Calculated properties

We ran DFT (LDA) on ordered ZnSe<sub>0.4</sub>Te<sub>0.6</sub> in I-4m2 (uniaxial [001] strain of +3%) and found that its cell volume per atom is 25.7 Å³ per atom.

When MgTi<sub>11</sub>Si<sub>8</sub> in P4/m (+1.6% equibiaxial strain in (001)) is calculated with DFT-PBEsol, the DOS near E<sub>F</sub> (about ±0.4 eV) is 0.748 states/eV per atom.

We ran DFT-PBEsol on Ba2PbHfO6 in P4/mmm and found that its heat of formation is -2.66 eV per atom.

When HfPbGe<sub>2</sub> in P-4m2 is calculated with DFT-PBEsol, the average electron speed at the Fermi level is 3.774 10⁵ m/s.

When hexagonal GdCl<sub>3</sub> (uniaxial [0001] strain of +2%) is calculated with DFT-PBEsol (remark: doubtful), the hole effective mass (harmonic mean over directions) is 1.836 m₀.

When α-Ti (+1% equibiaxial strain in (0001)) is calculated with DFT-PBEsol, the DOS near E<sub>F</sub> (about ±0.2 eV) is 1.061 states/eV per atom, the average electron speed at the Fermi level is 2.758 10⁵ m/s, the E(ε) − E(0) is 0.934 meV per atom and the ⟨σ<sub>∥</sub>⟩ (tension positive) is 2.010 GPa.

When La<sub>2</sub>NiAlO<sub>6</sub> in C2/m is calculated with MACE-MPA-0 (machine-learned potential), the shear modulus (VRH average) is 46.93 GPa, the Young's modulus (Voigt–Reuss–Hill average) is 127.2 GPa, the Poisson's ratio (Voigt–Reuss–Hill average) is 0.355, the isotropic aggregate V<sub>P</sub> is 5.635 km/s, the v<sub>t</sub> (polycrystal) is 2.670 km/s and the Debye temperature (elastic) is 395.2 K.

When Cu4InGa3O8 in P-3m1 (-1.5% biaxial strain in the (0001) plane) is calculated with SevenNet-l3i5 (machine-learned potential), the cell volume per atom is 11.8 Å³ per atom.